First-principles data

alpha-gallium mononitride, S atom occupying a N lattice site adjacent to a Li atom occupying a Ga lattice site, most stable configuration of each charge state by DD-r²SCAN (remark: not checked against measurements) -> P_min (q = -1, EF at VBM), lowest principal value of the elastic dipole tensor Pij (P > 0 for expansion) 12.4 eV, intermediate principal value of the elastic dipole tensor (positive = expansive) for charge state -1, Fermi level at the VBM 13.4 eV, maximum principal elastic dipole, charge -1, EF − E_VBM = 0 (positive for expansion) 16.4 eV
pristine Ni(111), ordered monolayer of the thiol C12H10S (R-SH → RS* + ½ H2, R = biphenyl-4-yl), packing density 3.85 molecules/nm², 2 per supercell by r²SCAN+rVV10 on rev-vdW-DF2 geometries (remark: not checked against measurements) -> energy of reaction per attached molecule starting from the unfunctionalised substrate and the gas (negative if downhill) -2.50 eV, work function of the surface without the monolayer 5.00 eV
CaF2 in Fm-3m, interstitial Co by HSE -> r_min(Co–F), charge state q = +3 1.92 Å, r_min(Co–F), charge state q = +2 2.16 Å, r_min(Co–F), charge state q = +1 2.23 Å, r_min(Co–F), charge state q = 0 2.43 Å, r_min(Co–F), charge state q = -1 2.02 Å, r_min(Co–Ca), charge state q = -3 2.58 Å
a-In–Ga–Zn–O with cation ratio In:Ga:Zn = 2:1:2, Zn atom (bonded to 4 O; 1.98 Å from the defect) at an O vacancy (charge +2; the missing O was bonded to 1 In, 1 Ga and 1 Zn; nearest metals Ga at 1.9 Å, Zn at 2.0 Å, In at 2.6 Å, Ga at 3.3 Å and Ga at 3.3 Å) by r²SCAN (remark: such values missed their lab check; a learned potential made the glass; includes a lasting rearrangement of the glass) -> C_Q(⁶⁷Zn) -13.5 MHz, quadrupolar asymmetry 0.31
a shorted capacitor of wurtzite Al0.67Sc0.33N (0001) between Pt(111) electrodes, 8 cation planes thick, ordered alloy with zigzag chains of the rarer cation, fcc Pt strained to fit the film, abrupt single-domain model, with W in place of the metal of the electrode's first plane at its top interface, at the top electrode by TASK on r²SCAN+rVV10 geometries (remark: the same calculation in r2SCAN+rVV10 missed its lab check; an electrode reconstructed; includes any change in the interface's bonding) -> ΔΦB for electrons (P away from electrode − P toward electrode) -0.94 eV
hexafluoroacetylacetone (enol) adsorbed on bare wurtzite ZnO(10-10), adsorbed as the whole molecule, 0.75 per square nanometre by RPBE-D3//r²SCAN+rVV10 (remark: not checked against measurements; at best metastable, as a reacted form is lower in r2SCAN+rVV10) -> electronic adsorption energy ΔE_ads, exothermic negative -1.36 eV
corundum (aluminum(III) oxide), Zn atom occupying an Al lattice site adjacent to a N atom occupying an O lattice site, most stable configuration of each charge state by r²SCAN (remark: the supercell may bias an open shell's anisotropy; not checked against measurements) -> change in formation energy per unit tensile biaxial strain in the (001) plane for charge state -1 with the Fermi level at the valence band maximum -293 meV/%, lowest slope of formation energy vs. tensile strain among defect orientations, uniaxial stress along [100], charge -1, Fermi level at the valence band maximum -104 meV/%, max. dE_f/dε over orientations (uniaxial stress ∥ [100], tensile ε > 0, q = -1, EF = E_VBM) -102 meV/%
Ga2O3 in the amorphous phase, O atom (bonded to 3 Ga at 1.82 to 1.98 Å) (the higher in coupling of 2 such), undefected host, quenched structure no. 5 by HSE06 on r²SCAN geometries (remark: such values missed their lab check; a learned potential made the glass; the sign means little, as η is near 1) -> ¹⁷O C_Q 5.34 MHz
clean GaN:Si (10-10) (one Si on the closest like outermost-layer site not bonded to the site of interest), reaction NH3(g) → NH2* + H* (dissociative adsorption; NH2 goes to the Ga atom and H to the N atom) at two bonded surface atoms (bare Ga and bare N), surface cell area 1.32 nm² by r²SCAN+rVV10 -> transition-state Bader charge of the reacting Ga atom 1.68 e, transition-state Bader charge of the reacting H atom 0.50 e
m-zirconium(IV) oxide, Y atom occupying a Zr lattice site adjacent to a Mg atom occupying a Zr lattice site, net charge -1 e by r²SCAN -> Bader effective charge of an individual O atom at a distance of 3.1 Å from the defect center -1.37 e, ⟨q_Bader⟩ over 2 O atoms at 3.2 Å from the defect centre -1.32 e, ⟨q_Bader⟩ over 2 O atoms at 3.9 Å from the defect centre -1.37 e, Bader effective charge of an individual Zr atom at a distance of 4.4 Å from the defect center 2.65 e, Bader effective charge of an individual Zr atom at a distance of 4.7 Å from the defect center 2.66 e
a-In–Ga–Zn–O with cation ratio In:Ga:Zn = 2:3:1, O atom (bonded to 1 In, 1 Ga and 1 Zn; 3.63 Å from the defect) at an O vacancy (charge +2; the missing O was bonded to 1 In and 2 Ga; nearest metals Ga at 1.9 Å, In at 2.0 Å, Ga at 2.2 Å, In at 2.9 Å and Ga at 3.6 Å) by r²SCAN (remark: such values missed their lab check; a learned potential made the glass; includes a lasting rearrangement of the glass) -> ¹⁷O C_Q 4.84 MHz, quadrupolar asymmetry 0.07
gas-phase proton-transfer reaction HfCl3I + HI → HfCl2I2 + HCl by ωB97X-D3(BJ) -> first reactant's reacting Hf–Cl bond length 2.31 Å, MBO(Hf–Cl) for the reacting bond in the first reactant 1.18, first reactant's Hirshfeld charge on hafnium 0.59 e, length of the reacting H–I bond in the second reactant 1.61 Å, Mayer bond order of the reacting H-I bond in the second reactant 0.99
clean Si(001)-2×1, reaction H2S(g) → SH* + H* (dissociative adsorption) at facing atoms of two dimer rows (bare Si and bare Si), 2.36 nm² cell by RPBE//r²SCAN+rVV10 (remark: r2SCAN+rVV10 missed its lab check on barriers; a state with two lone dangling bonds may have a lower, spin-polarized form) -> activation energy from the adsorbed state 0.23 eV, ΔETS with reactants at infinite separation as reference -0.27 eV, backward reaction barrier 1.38 eV
interstitial H in amorphous In-Ga-Zn oxide (In:Ga:Zn = 10:1:1), mean over samples, Fermi level at the conduction band minimum, against ½H2 by HISS (remark: a learned potential made the glass; the activation energy is too high, to judge by measurements) -> combined formation (lowest) and long-range migration energy, E_f + Eb, in the +1 charge state 0.11 eV
silicon vacancy close to the interface between a SiO2 overlayer and 4H-SiC(11-20), 4H-SiC side of interface 1, depth 5.3 Å, site with 4 C neighbors by HSE (remark: one site in one model; the defect moves or rebonds away from this site) -> net magnetic moment (spin only) in charge state +1 1 Bohr magnetons, d(C–C), shortest across the vacancy in the +1 charge state 1.56 Å, Hirshfeld spin population of the most spin-polarized atom, C, charge state +1 0.47 Bohr magnetons
N diffusion along the Σ5 (001) twist grain boundary in bcc Mo by GGA-PBEsol (remark: the same calculation in r2SCAN missed its lab check) -> segregation energy, E_seg, with respect to the most stable bulk site in Mo (negative for attraction) -2.60 eV